Calculations on AgNi2S4 (Fd-3m, #227) with DFT-r2SCAN yield a R at λ = 450 nm of 41 %, a R at λ = 550 nm of 43 %, a R at λ = 633 nm of 47 % and a R at λ = 650 nm of 48 %.
With DFT-r2SCAN, we obtain for CuGa2Mg (Cmcm, #63) a R at λ = 450 nm of 70 %, a R at λ = 550 nm of 66 %, a R at λ = 633 nm of 63 % and a R at λ = 650 nm of 63 %.